Calculated properties

According to DFT-r2SCAN, ZnSe (space group R3m, rhombohedral) has an energy above the hull (EAH) of 0.0 meV atom⁻¹, a cohesion energy of 2.85 eV per atom and a calculated density of 5.27 g/cm^3. As measured, ZnSe (cubic, F-43m) has a density of 5.3 g/cm³. As measured, ZnSe (phase not stated) has a cohesive energy of 125 kcal/mol (four-coordinate structure).
At the DFT-r2SCAN level, Ag3Hf2F14 (space group P-1, triclinic) shows an energy above the hull (EAH) of 25 meV atom⁻¹, a cohesion energy of 4.52 eV per atom, a calculated density of 5.60 g/cm^3 and an E_form (SOC) of -2.749 eV per atom.
According to DFT-r2SCAN, TlAlF4 (space group C2/c, monoclinic) has an energy above the hull (EAH) of 0.0 meV atom⁻¹, a cohesion energy of 4.79 eV per atom, a calculated density of 6.25 g/cm^3 and an E_form (SOC) of -3.230 eV per atom. Experiment gives TlAlF4 (phase not stated) a density of 6.1 g/cm³.
According to DFT-r2SCAN, Ca3N2 (space group R-3c) has an energy above the hull (EAH) of 17 meV atom⁻¹, a cohesion energy of 4.10 eV per atom and a calculated density of 2.72 g/cm^3. Experimentally, Ca3N2 (β, pseudohexagonal) has a density of 2.67 g/cm³ (theoretical (X-ray) density).
At the r²SCAN+U level, Fe2P2O7 (space group P-1) shows an energy above the hull (EAH) of 0.0 meV atom⁻¹ and a calculated density of 3.85 g/cm^3.
At the DFT-r2SCAN level, Mg2AsN3 (space group Cmc21) shows an energy above the hull (EAH) of 0.0 meV atom⁻¹, a cohesion energy of 4.10 eV per atom and a calculated density of 3.83 g/cm^3.
According to DFT-r2SCAN, SrPtIrO6 (space group P312, trigonal) has an energy above the hull (EAH) of 0.0 meV atom⁻¹, a cohesion energy of 4.83 eV per atom, a calculated density of 7.47 g/cm^3 and an E_form (SOC) of -1.339 eV per atom.
At the DFT-r2SCAN level, Ca2CdP2 (space group Cmc2_1, orthorhombic) shows an energy above the hull (EAH) of 0.0 meV atom⁻¹, a cohesion energy of 3.49 eV per atom and a calculated density of 3.56 g/cm^3.